Na$_{3}$EuBi$_{2}$S$_{6}$ [C2/m] / GGA-PBEsol / net magnetic moment μ 0.50 μB per atom